Computed values

tetragonal Ba<sub>3</sub>Pd<sub>2</sub>O<sub>7</sub> in I4/mmm / r2SCAN / (ρλ)_max (worst transport axis) 910 ×10⁻¹⁶ Ω m²
HoCu4Al8 in I4/mmm / r2SCAN / (ρλ)_max (worst transport axis) 18.2 ×10⁻¹⁶ Ω m²
orthorhombic Sc<sub>2</sub>ZrAs in Cmcm / r2SCAN / (ρλ)_max (worst transport axis) 29.9 ×10⁻¹⁶ Ω m²
tetragonal TaNiIrGa in I-4m2 / r2SCAN / (ρλ)_max (worst transport axis) 124 ×10⁻¹⁶ Ω m² / charge-current spin polarization P<sub>j</sub> -8 %
rhombohedral SrPt<sub>3</sub>Al<sub>9</sub> in R32 / r2SCAN / (ρλ)_max (worst transport axis) 55.7 ×10⁻¹⁶ Ω m²
monoclinic Ca<sub>5</sub>PuS<sub>6</sub> in C2/m / r2SCAN / (ρλ)_max (worst transport axis) 84.8 ×10⁻¹⁶ Ω m² / charge-current spin polarization P<sub>j</sub> -1 %
tetragonal TiNb<sub>2</sub>Ge<sub>2</sub> in P4/mbm / r2SCAN / (ρλ)_max (worst transport axis) 40.4 ×10⁻¹⁶ Ω m²
hexagonal CaAlGe in P-6m2 / r2SCAN / (ρλ)_max (worst transport axis) 25.3 ×10⁻¹⁶ Ω m²
orthorhombic VRh<sub>6</sub>Zn<sub>5</sub> in Cmmm / r2SCAN / (ρλ)_max (worst transport axis) 20.3 ×10⁻¹⁶ Ω m²
orthorhombic MgIrSi in Pnma / r2SCAN / (ρλ)_max (worst transport axis) 23.8 ×10⁻¹⁶ Ω m²
tetragonal EuRh<sub>2</sub>Ge<sub>2</sub> in I4/mmm / r2SCAN / (ρλ)_max (worst transport axis) 21.1 ×10⁻¹⁶ Ω m² / charge-current spin polarization P<sub>j</sub> -15 %
hexagonal YCuGa in P6<sub>3</sub>/mmc / r2SCAN / (ρλ)_max (worst transport axis) 17.6 ×10⁻¹⁶ Ω m²
orthorhombic Dy<sub>2</sub>OsB<sub>6</sub> in Pbam / r2SCAN / (ρλ)_max (worst transport axis) 124 ×10⁻¹⁶ Ω m²
tetragonal HfZr<sub>5</sub>Si<sub>4</sub> in P4/m / r2SCAN / (ρλ)_max (worst transport axis) 17.3 ×10⁻¹⁶ Ω m²
monoclinic Pt<sub>8</sub>Cu<sub>2</sub>Sb in C2/m / r2SCAN / (ρλ)_max (worst transport axis) 16.5 ×10⁻¹⁶ Ω m²
monoclinic YSc<sub>3</sub>Zr<sub>2</sub>N<sub>6</sub> in C2/m / r2SCAN / (ρλ)_max (worst transport axis) 16.1 ×10⁻¹⁶ Ω m²
orthorhombic RuRh<sub>5</sub>Pt<sub>6</sub> in Immm / r2SCAN / (ρλ)_max (worst transport axis) 7.88 ×10⁻¹⁶ Ω m²
monoclinic Y<sub>2</sub>ScHfN<sub>4</sub> in P2/m / r2SCAN / (ρλ)_max (worst transport axis) 19.1 ×10⁻¹⁶ Ω m²
orthorhombic ScZr<sub>2</sub>NiAg<sub>2</sub>Al<sub>3</sub> in Amm2 / r2SCAN / (ρλ)_max (worst transport axis) 32.1 ×10⁻¹⁶ Ω m²
Ni12CuGe3 in P4/mmm / r2SCAN / (ρλ)_max (worst transport axis) 26.3 ×10⁻¹⁶ Ω m² / charge-current spin polarization P<sub>j</sub> 8 %
Ba2Pd6SiSb in R-3m / r2SCAN / (ρλ)_max (worst transport axis) 33.8 ×10⁻¹⁶ Ω m²
orthorhombic TaNb<sub>12</sub>Bi<sub>3</sub> in Pmmm / r2SCAN / (ρλ)_max (worst transport axis) 34.5 ×10⁻¹⁶ Ω m²
monoclinic Fe<sub>3</sub>Ir<sub>2</sub> in C2/m / r2SCAN / (ρλ)_max (worst transport axis) 20.6 ×10⁻¹⁶ Ω m²
Pt6In5B2 in P-62m / r2SCAN / (ρλ)_max (worst transport axis) 24.3 ×10⁻¹⁶ Ω m²